According to HSE12, the (010) M-type GdTaO<sub>4</sub> surface (5.5 Å thick layer) has a largest local magnetic moment (spin contribution) of 6.920 Bohr magnetons.

According to DFT-r2SCAN, the (10-10) Cu3 Ga2 Pd4 surface (P-3m1) (10.9 Å thick layer) has a ⟨d<sub>NN</sub>⟩ of 2.492 Å, a film thickness t from the outermost nuclear positions of 9.569 Å and a minimum nearest-neighbour distance of 2.377 Å.